crystal & functional & remark & result \\
\hline
In0.125Al0.875N/Al0.0625Ga0.9375N on GaN(0001) & HSE06 + SOC & this method failed a lab check: barrier for holes & VBO (In$_{0.125}$Al$_{0.875}$N relative to Al$_{0.0625}$Ga$_{0.9375}$N) -0.416 eV \\
La$_{0.5}$Y$_{0.5}$ScO$_3$/BaTiO$_3$ heterostructure on a (001) La$_{0.5}$Y$_{0.5}$ScO$_3$ substrate & a dielectric-dependent hybrid + SOC & - & VBO (La$_{0.5}$Y$_{0.5}$ScO$_3$ relative to BaTiO$_3$) -0.324 eV; calculated band gap of La$_{0.5}$Y$_{0.5}$ScO$_3$ 6.313 eV; calculated band gap of BaTiO$_3$ 3.183 eV \\
KTaO3/BiAl0.25Sc0.75O3 heterojunction, coherently strained to (001)-oriented BiAl0.25Sc0.75O3 & a dielectric-dependent hybrid + SOC & - & VBO (KTaO$_3$ relative to BiAl$_{0.25}$Sc$_{0.75}$O$_3$) -0.956 eV; calculated band gap of KTaO$_3$ 3.793 eV; calculated band gap of BiAl$_{0.25}$Sc$_{0.75}$O$_3$ 3.303 eV \\
β-AlGaO$_3$/β-Al$_{1.25}$In$_{0.25}$Ga$_{0.5}$O$_3$ heterostructure on a (010) β-Al$_{1.25}$In$_{0.25}$Ga$_{0.5}$O$_3$ substrate & a dielectric-dependent hybrid + SOC & this method failed a lab check: barrier for holes & VBO (β-AlGaO$_3$ relative to β-Al$_{1.25}$In$_{0.25}$Ga$_{0.5}$O$_3$) 0.117 eV \\